Computed values

clean (0001) facet of Ru, reaction [C4H9S]* + MoCl5 → Cl* + [C4H9S]MoCl4 at a full inhibitor layer of butanethiol (bound by BuSH → C4H9S* + ½ H2; 5.7 per nm²), less one molecule per cell,, A = 1.57 nm² per cell by r²SCAN+rVV10 (remark: not checked against measurements; the separated products may be too high) → ΔE, separated reactants → separated products 0.71 eV
reaction W((CH3)3CN)(N(CH3)2)2* → W((CH3)3CN)(N(CH3)2)* + N(CH3)2* on Si-terminated tetragonal WSi2(112) by RPBE//rev-vdW-DF2 (remark: this method puts whole depositions too far uphill) → reaction energy at infinite separation of the adsorbed species -1.07 eV
the reaction N2H4* + I* → NH2NH* + HI* on N/Ti-terminated TiN(100) by optB88-vdW//rev-vdW-DF2 (remark: not checked against measurements) → reaction energy at infinite separation of the adsorbed species 1.61 eV
decomposition of adsorbed SiClCH3 to adsorbed CH3 and adsorbed SiCl on the Ir(111) surface by optB88-vdW//rev-vdW-DF2 (remark: not checked against measurements) → reaction energy at infinite separation of the adsorbed species 0.01 eV
decomposition of adsorbed CH3NH to adsorbed CH3 and adsorbed NH on the Mo(321) surface by RPBE//rev-vdW-DF2 (remark: not checked against measurements) → reaction energy at infinite separation of the adsorbed species -0.76 eV
ligand dissociation step CpAl(CH3CH(CH2)CH3) → Al(CH3CH(CH2)CH3) + Cp on RhAl(110) (Al/Rh-terminated, all species adsorbed) by optB88-vdW//rev-vdW-DF2 (remark: this method puts whole depositions too far uphill) → reaction energy at infinite separation of the adsorbed species -0.10 eV
dissociation of adsorbed CH2OH into adsorbed CH2 and OH on the Si-terminated (112) surface of tetragonal MoSi2 by optB88-vdW//rev-vdW-DF2 (remark: not checked against measurements) → reaction energy at infinite separation of the adsorbed species -1.41 eV
the reaction IrCl2* → IrCl* + Cl* on Al/Ir-terminated IrAl(110) by optB88-vdW//rev-vdW-DF2 (remark: this method puts whole depositions too far uphill) → reaction energy at infinite separation of the adsorbed species -0.04 eV
Si0.5Ge0.5(100)-(2×1), with one H on each dimer atom, etch step (*Ge)(*Si)SiH2 + H(g) → (*Si)SiH3 + *Ge• (H• breaking the Si-Ge back bond, from the Si side; once the site has reacted with 1 H2), initial bond lengths of one Si at the site: Si–H 1.49 and 1.49 Å, Si–Si 2.35 Å, Si–Ge 2.39 Å, 1.22 nm² surface cell by HSE06-D3(BJ)//r²SCAN+rVV10 (remark: not checked against measurements; one random arrangement of the alloy) → reaction energy referenced to the separated reactants -1.10 eV
the reaction CoCl2* + Al* → AlCl* + CoCl* on Co(0001) by rev-vdW-DF2 (remark: this method puts whole depositions too far uphill) → reaction energy at infinite separation of the adsorbed species -0.39 eV
the reaction HCN* → CN* + H* on Ni/Si-terminated NiSi(010) (axes b < a < c) by RPBE//rev-vdW-DF2 (remark: not checked against measurements) → reaction energy at infinite separation of the adsorbed species 0.28 eV
dissociation of adsorbed HF into adsorbed F and H on Cu(111) by RPBE//rev-vdW-DF2 (remark: not checked against measurements) → reaction energy at infinite separation of the adsorbed species 0.12 eV
NiAl(110) with 1.1 Br per nm² on its terrace, etch step *NiBr + *Br → NiBr2(g) (the Ni is an adatom, and takes Br from the terrace), surface area of 0.92 nm² per cell by r²SCAN+rVV10 (remark: not checked against measurements; the open-shell product is less sure) → energy change of reaction through to fully separated products 2.76 eV, E_des of the gaseous product 2.66 eV, desorption energy of the gaseous product from its lowest adsorbed form found 2.91 eV
non-crystalline HfO2 with 6.7 surface OH groups per square nanometer, reaction O-H* + HfCp2Cl2 → O-Hf(C5H5)2Cl* + HCl (HfCp2Cl2 = dichlorobis(cyclopentadienyl)hafnium) at a full inhibitor layer of bis(dimethylamino)dimethylsilane (bound by SiMe2(NMe2)2 + H* → SiC4H12N* + C2H7N; 1.7 per nm²), less one molecule per cell,, A = 1.19 nm² per cell by r²SCAN+rVV10 (remark: not checked against measurements; one patch of a glass that a learned potential made) → ΔE, separated reactants → separated products -0.03 eV
amorphous Zr2Al2O7, reaction Al-O + NH3 → Al-NH2 + H-O of one molecule with one Al-O bond, at one 1.85 Å bond picked as typical, with the attacked Al bonded to 6 O, and the leaving O to 2 Al and 1 Zr at angles of 111° and 114° to the bond by rev-vdW-DF2 on r²SCAN+rVV10 geometries (remark: the same calculation in r2SCAN+rVV10 missed its lab check on reaction energies; a learned potential made the glass; other bonds change too; the search is unsure in glasses with a metal; the attacked bond doesn't fully break) → ΔE_rxn (vs. free molecule + empty glass, negative = favourable) 1.65 eV
organosilicate glass (SiCOH) with one methyl group to each Si (modelled as Si22C22O33H66), reaction Si-O + HBr → Si-Br + H-O of one molecule with one Si-O bond, at one 1.63 Å bond picked as typical, with the attacked Si bonded to 3 O and 1 C, and the leaving O to 2 Si at an angle of 133° to the bond by rev-vdW-DF2 on r²SCAN+rVV10 geometries (remark: the same calculation in r2SCAN+rVV10 missed its lab check on reaction energies; the glass is a bond-switching model) → ΔE_rxn (vs. free molecule + empty glass, negative = favourable) 0.45 eV
PF* → F* + P* on the Si-terminated (011) facet of RhSi (MnP structure type, axes b < a < c) by optB88-vdW//rev-vdW-DF2 (remark: not checked against measurements) → reaction energy at infinite separation of the adsorbed species -1.15 eV
surface reaction IrF5* → IrF4* + F* on the Si-terminated IrSi(011) surface (axes b < a < c) by rev-vdW-DF2 (remark: this method puts whole depositions too far uphill) → reaction energy at infinite separation of the adsorbed species -1.96 eV
COH(a) → CO(a) + H(a) on the Rh(111) facet by optB88-vdW//rev-vdW-DF2 (remark: not checked against measurements) → reaction energy at infinite separation of the adsorbed species -0.72 eV
Si(111) whose top-layer Si atoms each carry one H, etch step (*Si)Si(OH)3 + OH(g) → *Si• + Si(OH)4(g) (OH• breaking the last Si-Si back bond; once the site has reacted with 2 H2O), surface area of 1.15 nm² per cell by RPBE//r²SCAN+rVV10 (remark: not checked against measurements; its electronic state is in doubt) → final-state energy before desorption, relative to the separated reactants -3.84 eV, E_des of the gaseous product -0.27 eV
non-crystalline SiO2 with 4.1 surface OH per nm², reaction O-H* + (O)2SiHCl* → (O)3SiH* + HCl (later ligand exchange; following O-H* + SiHCl3 → O-SiHCl2* + HCl and then O-H* + O-SiHCl2* → (O)2SiHCl* + HCl; the grafted Si is bonded to two O of the surface), A = 1.45 nm² per surface cell by HSE06-D3(BJ)//r²SCAN+rVV10 (remark: not checked against measurements; one patch of a glass that a learned potential made) → reaction energy to separated products at the most favorable site found 1.25 eV
a-Si:H (10% H, H12Si108 cell), reaction Si-H + H2O → Si-OH + H2 of one molecule with one Si-H bond, at one 1.49 Å bond picked as typical, with the attacked Si bonded to H at 1.49, H at 1.49, Si at 2.34 and Si at 2.36 Å, and the leaving H to 1 Si by rev-vdW-DF2 on r²SCAN+rVV10 geometries (remark: the same calculation in r2SCAN+rVV10 missed its lab check on reaction energies; a learned potential made the glass; some cells of the glass have a lower form) → E_products − E_reactants (free molecule and empty glass as reactants, byproduct removed to the gas phase) -0.55 eV
clean (110) facet of W, reaction [C2H5O]* + Hf(NMe2)4 → NMe2* + [C2H5O]Hf(NMe2)3 (Hf(NMe2)4 = tetrakis(dimethylamido)hafnium) at a full inhibitor layer of ethanol (bound by EtOH → C2H5O* + ½ H2; 6.7 per nm²), A = 1.48 nm² per cell by rev-vdW-DF2//r²SCAN+rVV10 (remark: not checked against measurements) → ΔE, separated reactants → adsorbed products 0.34 eV
the reaction Hf(N(CH3)2)2N* → Hf(N(CH3)2)2* + N* on Hf/N-terminated HfN(100) by rev-vdW-DF2 (remark: this method puts whole depositions too far uphill; the program warned about an electronic state) → reaction energy at infinite separation of the adsorbed species 2.59 eV
Al(C2H5)3Cl(ads) → Al(C2H5)3(ads) + Cl(ads) on Al-terminated Al3Ta(110) by optB88-vdW//rev-vdW-DF2 (remark: this method puts whole depositions too far uphill) → reaction energy at infinite separation of the adsorbed species -0.12 eV
MoBr3(ads) → MoBr2(ads) + Br(ads) on Si-terminated Mo3Si(110) by r²SCAN+rVV10//rev-vdW-DF2 (remark: this method puts whole depositions too far uphill) → reaction energy at infinite separation of the adsorbed species 0.03 eV
reaction Co(CH2CHCH2)* → Co* + CH2CHCH2* on Co/Si-terminated CoSi(100) precovered with 8.5 SiCl per nm², in-plane cell area 1.17 nm² by optB88-vdW//rev-vdW-DF2 (remark: this method puts whole depositions too far uphill; the layer rearranges into a higher form than its reference, and a lower one may exist; the program warned about an electronic state; an adsorbed state may be short-lived; the search may have missed a lower arrangement of the layer) → reaction energy at infinite separation of the adsorbed species 0.18 eV
Al(N(CH3)2)3Br* → Al(N(CH3)2)3* + Br* on the Al-terminated γ-TiAl(110) surface by rev-vdW-DF2 (remark: this method puts whole depositions too far uphill) → reaction energy at infinite separation of the adsorbed species 0.00 eV
amorphous MoO3 with 4.1 OH per nm² (a model of molybdenum's native oxide), reaction H2 → H* + H*, 1.46 nm² cell by rev-vdW-DF2//r²SCAN+rVV10 (remark: not checked against measurements; one patch of a glass that a learned potential made) → ΔE_rxn (separated reactants → adsorbed products, surface annealed) 0.99 eV
the reaction SiH2F* → SiH2* + F* on Ni-terminated δ-Ni2Si(100) (axes b < a < c) by rev-vdW-DF2 (remark: not checked against measurements) → reaction energy at infinite separation of the adsorbed species 0.95 eV
Al2O3 (amorphous), reaction Al-O + NH3 → Al-NH2 + H-O of one molecule with one Al-O bond, lowest value found among bonds of this type by rev-vdW-DF2 on r²SCAN+rVV10 geometries (remark: the same calculation in r2SCAN+rVV10 missed its lab check on reaction energies; a learned potential made the glass; the search is unsure in glasses with a metal; the attacked bond doesn't fully break) → ΔE_rxn (vs. free molecule + empty glass, negative = favourable) 0.27 eV
amorphous SiOCN with 11 at.% H (Si40O40N18C10H14 model), reaction Si-C + H2O → Si-OH + H-C of one molecule with one Si-C bond, at one 1.98 Å bond picked for a low transition state and for a low product, with the attacked Si bonded to 2 O, 1 N and 1 C, and the leaving C to 2 H and 2 Si at angles of 97°, 109° and 140° to the bond by PBE0-D3(BJ) on r²SCAN+rVV10 geometries (remark: the same calculation in r2SCAN+rVV10 missed its lab check on reaction energies; the glass is a bond-switching model) → ΔE_rxn (vs. free molecule + empty glass, negative = favourable) -3.16 eV